First-principles data

Compound  Symmetry  Functional  Result
Nb2PtBe2  P4/mbm  r2SCAN meta-GGA  states at the Fermi level per eV per atom of its element (Nb 4d) 0.75; states at the Fermi level per eV per atom of its element (Pt 5d) 0.28
CeMoO4Br  Pc  r²SCAN+U  gap slope with pressure -79.4 meV/GPa; calculated gap slope with log volume 5.62 eV; calculated least direct gap slope with log volume 5.39 eV; log moment slope with log volume 0.01; hydrostatic bulk modulus 70.8 GPa